DFT results

DFT (r2SCAN) predicts that tetragonal Ni$_{4}$Rh [I4/m] has an unscreened intraband plasma energy of 5.45 eV, a plasmonic quality factor −ε$_{1}$/ε$_{2}$ at 633 nm of 0.60, an α$_{s}$ (opaque sample) of 27 %, a daylight transmission at 10 nm thickness of 16 %, a hyperbolic bandwidth of 0.00 eV and an absorptive part ε$_{2}$ of the interband dielectric function averaged from 800 to 2500 nm of 54.